[TASK] near-interfacial V_O in Si0.75Ge0.25(001)/SiO2/HfO2 (Si0.75Ge0.25 pseudomorphic to Si), 0.1 Å into the amorphous SiO2 from interface 1, the upper (001) face of Si0.75Ge0.25 against SiO2, at a site bonded to 2 Si (remark: one site in one model; shallow levels aren't counted): charge state with the lowest formation energy at every Fermi level in the Si0.75Ge0.25 gap = 0.00 e
[HSE06 hybrid DFT] Si dangling bond (backed by three O) with added H near the interface of nitrided SiO2 on Si0.75Ge0.25(110) strained to Si, 6.1 Å into the amorphous SiO2 from interface 1 (remark: one site in one model; shallow levels aren't counted; a lower structure may be missing): charge state with the lowest formation energy at every Fermi level in the Si0.75Ge0.25 gap = 0.00 e